Simulation summary

hexagonal La2O3 [P-3m1, trigonal], manganese at the lanthanum position, charge -1, spin 5/2, about C3v symmetry, nucleus: La with 7 O at 2.33 to 2.79 Å, 3.42 Å from the atom with the most spin, mean of 3 alike by DD-PBE0 on HSE06 geometries (remark: hardly checked against measurements for such a metal; the isotropic part lacks core polarization) => isotropic part of the ¹³⁹La hyperfine tensor 1.44 MHz, lanthanum-139 axial hyperfine parameter b (with A∥ = a + 2b) 0.24 MHz
ZrSiO4 [I41/amd], La on Zr's site next to La on Zr's site, charge -1, spin 1/2, about Cs symmetry, nucleus: La with 8 O at 2.27 to 2.49 Å, part of the defect, 2.39 Å from the atom with the most spin by hybrid DFT (HSE06) (remark: the isotropic part lacks core polarization) => isotropic part of the ¹³⁹La hyperfine tensor -12.8 MHz, lanthanum-139 axial hyperfine parameter b (with A∥ = a + 2b) 36.6 MHz
α-Al2O3, carbon at the aluminum position complexed with lanthanum at the aluminum position, charge -2, spin 1/2, about C1 symmetry, nucleus: La with 10 O at 2.13 to 3.09 Å and 1 C at 2.78 Å, part of the defect, 2.78 Å from the atom with the most spin by r2SCAN on HSE06 geometries (remark: the isotropic part lacks core polarization) => isotropic part of the ¹³⁹La hyperfine tensor -6.71 MHz, lanthanum-139 axial hyperfine parameter b (with A∥ = a + 2b) 1.85 MHz
monoclinic ZrO2 [P2_1/c, monoclinic], chlorine at the oxygen position complexed with lanthanum at the zirconium position, charge +1, spin 1/2, on the O site with 3 Zr at a mean 2.09 Å, about C1 symmetry, nucleus: La with 6 O at 2.25 to 2.46 Å and 1 Cl at 2.84 Å, part of the defect, 3.75 Å from the atom with the most spin by r2SCAN on HSE06 geometries (remark: this charge is never the stable one; the isotropic part lacks core polarization) => isotropic part of the ¹³⁹La hyperfine tensor -1.15 MHz, lanthanum-139 axial hyperfine parameter b (with A∥ = a + 2b) -0.36 MHz